compound & case & functional & remark & result \\
\hline
2H-MoTe$_2$ (space group P63/mmc) with Se replacing 1% of the Te atoms (2.6×10²⁰ cm⁻³) & layered bulk crystal, periodically repeated neutral dopants, lattice parameters fixed at the undoped r2SCAN+rVV10 values & r2SCAN+rVV10 & not checked against measurements & direction-averaged linear strain of the lattice at zero stress -0.055 %; strain along the c axis if the cell were allowed to relax -0.023 %; in-plane lattice strain (⊥ c) on relaxing the cell -0.071 %; linear lattice strain per unit dopant concentration -2.13 Å^3; theoretical ΔE$_g$ from dopant-induced strain only 0.001 eV \\
InGaZnO$_4$ in the R3m structure with 11.1% P occupancy of the In positions (dopant density 1.4×10²¹ cm⁻³) & Ga/Zn layer-ordered crystal, charge-neutral dopants repeated periodically, cell at the pristine-host r2SCAN lattice, dopant site symmetry m (Cs) & r2SCAN & not checked against measurements; another form is close in energy, and other methods may prefer it & direction-averaged linear strain of the lattice at zero stress 0.140 %; strain along the c axis if the cell were allowed to relax 0.218 %; in-plane lattice strain (⊥ c) on relaxing the cell 0.100 %; linear lattice strain per unit dopant concentration 1.02 Å^3; theoretical ΔE$_g$ from dopant-induced strain only -0.018 eV \\
Sb-doped AlN (P63mc, 2.78% of N sites substituted, 1.3×10²¹ cm⁻³) & periodic dopants in charge state q = 0, undoped lattice parameters from r2SCAN & r2SCAN & not checked against measurements & direction-averaged linear strain of the lattice at zero stress 1.116 %; strain along the c axis if the cell were allowed to relax 1.032 %; in-plane lattice strain (⊥ c) on relaxing the cell 1.158 %; linear lattice strain per unit dopant concentration 8.36 Å^3; theoretical ΔE$_g$ from dopant-induced strain only -0.313 eV \\
InSb (F-43m) at a substitutional Si doping level of 4.5×10²⁰ cm⁻³ (In-site dopant fraction x = 3.12%) & neutral dopant superlattice, r2SCAN+rVV10 cell parameters of the undoped host & r2SCAN & not checked against measurements; rough, as the carriers share unlike valleys & direction-averaged linear strain of the lattice at zero stress -0.102 %; linear lattice strain per unit dopant concentration -2.27 Å^3; theoretical ΔE$_g$ from dopant-induced strain only 0.019 eV \\
α-Ga$_2$O$_3$ (R-3c) doped with W on 6.25% of the Ga sites (2.6×10²¹ cm⁻³) & periodic dopants in charge state q = 0, undoped lattice parameters from r2SCAN & r2SCAN & not checked against measurements & direction-averaged linear strain of the lattice at zero stress 0.602 %; strain along the c axis if the cell were allowed to relax 0.433 %; in-plane lattice strain (⊥ c) on relaxing the cell 0.686 %; linear lattice strain per unit dopant concentration 2.32 Å^3; theoretical ΔE$_g$ from dopant-induced strain only -0.206 eV \\
MgZnO$_2$:Al (space group Pmc2₁) with Al substituting 12.5% of Mg, [Al_Mg] = 2.6×10²¹ cm⁻³ & ordered alloy supercell, periodic charge-neutral doping, pristine r2SCAN lattice constants & r2SCAN & not checked against measurements & direction-averaged linear strain of the lattice at zero stress 0.054 %; lattice strain along a if the cell were freed -0.217 %; strain along the b lattice vector with the cell unconstrained -0.107 %; strain along the c axis if the cell were allowed to relax 0.487 %; linear lattice strain per unit dopant concentration 0.20 Å^3; theoretical ΔE$_g$ from dopant-induced strain only -0.015 eV \\
Ga-substituted ZnSe (F-43m, Zn-site dopant fraction 6.25%, dopant concentration 1.4×10²¹ cm⁻³) & periodic dopants in charge state q = 0, undoped lattice parameters from r2SCAN & r2SCAN & not checked against measurements & direction-averaged linear strain of the lattice at zero stress 0.492 %; linear lattice strain per unit dopant concentration 3.58 Å^3; theoretical ΔE$_g$ from dopant-induced strain only -0.063 eV \\
InSb (F-43m) at a substitutional C doping level of 2.3×10²⁰ cm⁻³ (Sb-site dopant fraction x = 1.56%) & neutral dopant superlattice, r2SCAN+rVV10 cell parameters of the undoped host & r2SCAN & not checked against measurements & direction-averaged linear strain of the lattice at zero stress -0.380 %; linear lattice strain per unit dopant concentration -16.84 Å^3; theoretical ΔE$_g$ from dopant-induced strain only 0.069 eV \\